DFT results

With optB88-vdW//rev-vdW-DF2, we obtain for CH3N(CH3)CHCH2(ads) → CH3N(CH3)CCH2(ads) + H(ads) on NiAl(110) with mixed Al/Ni termination (remark: not checked against measurements) a reaction energy (each species adsorbed separately) of 0.09 eV.